First-principles data

Compound  Theory  Remark  Result  lab value
cubic AlP (110)/tetragonal PbTiO3 (100) interface  r²SCAN+rVV10  -  work of separation 1.25 J/m2; shortest nearest-neighbour distance across the interface 1.80 Å; dipole potential step across the interface 1.38 eV  -
cubic ScPt (110)/orthorhombic BiGaO3 (001) interface  r²SCAN+rVV10  -  shortest nearest-neighbour distance across the interface 1.99 Å; dipole potential step across the interface -0.853 eV  -
tetragonal Ba2ZrS4 (001)/hexagonal CdS (11-20) interface  r²SCAN+rVV10 with HSE06 band edges  -  valence-band offset (film minus the substrate) -0.293 eV; conduction-band offset (film minus the substrate) -1.12 eV  -
LiTaO3 (10−10) (lithium niobate structure) with a Rh (111) overlayer  r²SCAN+rVV10  -  equilibrium interfacial distance d0 2.05 Å  -
ZnTe (110) covered by La  r²SCAN with HSE06 band edges  this method failed a lab check: a barrier's change between two contacts on one III–V crystal; this method failed a lab check: a barrier's change between two nitrides or other such compounds on Si or Ge  n-type SBH 0.691 eV; p-type SBH 1.27 eV  -
orthorhombic CrB (010)/cubic TiCoSb (100) interface  r²SCAN+rVV10  this method failed a lab check: work of separation  work of separation 3.57 J/m2  -
cubic Pt (111)/cubic Pd3Sn (111) interface  r²SCAN+rVV10  -  work of separation 3.68 J/m2; shortest nearest-neighbour distance across the interface 2.79 Å; ΔΦ (film relative to the substrate) 1.07 eV  -
orthorhombic KAuO2 (010)/cubic GaAs (110) interface  r²SCAN+rVV10 with HSE06 band edges  -  valence-band offset (film minus the substrate) 0.337 eV; conduction-band offset (film minus the substrate) 1.93 eV  -
ilmenite-type zinc metatitanate  hybrid DFT (HSE06)  -  computed band gap 4.77 eV  band gap = 3.1 eV
TiSi2 (001) (Fddd)/cubic Au (110) interface, fit 4  r²SCAN+rVV10  -  work of separation 2.73 J/m2; shortest nearest-neighbour distance across the interface 2.39 Å; ΔΦ (film relative to the substrate) -1.36 eV  -
F-43m ScAuSn(100) on Pm-3m BaSnO3(100)  r²SCAN+rVV10  -  work of separation 2.24 J/m2; shortest nearest-neighbour distance across the interface 2.01 Å; dipole potential step across the interface 0.566 eV  -
tetragonal CuGaSe2 (101)/cubic Si (100) interface, fit 4  r²SCAN+rVV10  -  work of separation 1.38 J/m2; shortest nearest-neighbour distance across the interface 2.23 Å; dipole potential step across the interface -0.0676 eV  -
P63/mmc Ti(10-10) on Pm-3m RbCaF3(100)  r²SCAN+rVV10 with HSE06 band edges  this method failed a lab check: a barrier's change between two metals on one substrate  n-type SBH 0.782 eV; p-type SBH 7.94 eV  -
cubic RuS2 (100)/cubic Cu3NbSe4 (100) interface  r²SCAN+rVV10  -  shortest nearest-neighbour distance across the interface 2.28 Å  -
cubic AgBr (100)/tetragonal BaHfN2 (001) interface  r²SCAN+rVV10  -  work of separation 1.20 J/m2; shortest nearest-neighbour distance across the interface 2.26 Å; dipole potential step across the interface 4.13 eV  -
tetragonal MoSi2 (110)/trigonal Pr2O2S (0001) interface, fit 4  r²SCAN+rVV10  this method failed a lab check: work of separation  work of separation 1.20 J/m2  -
cubic NbC (100) deposited on monoclinic ScTaO4 (010)  r²SCAN+rVV10 with HSE06 band edges  this method failed a lab check: a barrier's change between two metals on one substrate  n-type SBH 0.964 eV; p-type SBH 4.83 eV  -
P63/m Si3N4(11-20) on P63mc AlN(10-10)  r²SCAN+rVV10 with HSE06 band edges  -  valence-band offset (film minus the substrate) -0.426 eV; conduction-band offset (film minus the substrate) -0.280 eV  -
orthorhombic Cu2ZnSiS4 (110)/tetragonal Ca4P2O (001) interface, fit 2  r²SCAN+rVV10 with HSE06 band edges  -  valence-band offset (film minus the substrate) -0.803 eV; conduction-band offset (film minus the substrate) -0.139 eV  -
CaO (001) (rock salt structure) with an In (101) overlayer  r²SCAN+rVV10  this method failed a lab check: a work of adhesion's change between two substrates  work of separation 0.640 J/m2; effective work of adhesion min(W_sep, 2γ_metal) 0.637 J/m2; Young–Dupré contact angle 76.5 degrees  -
Fm-3m Cs2ZrCl6(110) on F-43m AlAs(110)  r²SCAN+rVV10 with HSE06 band edges  -  valence-band offset (film minus the substrate) -3.30 eV; conduction-band offset (film minus the substrate) -0.357 eV  -
bilayer with LaOBr on top of MoS2  HSE06 with r²SCAN's spin-orbit shift  -  computed Eg(bottom layer) 2.07 eV; computed Eg(top layer) 5.54 eV  -
Fm-3m LaBi(100) on P21/c Ag2SiS3(001)  r²SCAN+rVV10 with HSE06 band edges  this method failed a lab check: a barrier's change between two metals on one substrate  n-type SBH 0.811 eV; p-type SBH 1.70 eV  -
orthorhombic Cu2GeTe3 (101) deposited on InSe (0001) (P-6m2)  r²SCAN+rVV10 with HSE06 band edges  this method failed a lab check: a barrier's change between two metals on one substrate  n-type SBH -0.299 eV; p-type SBH 1.40 eV  -